We ran DFT-PBEsol on LaAl₂B₂ [P3̄m1, no. 164] and found that its formation energy from the elements is -0.12 eV atom⁻¹.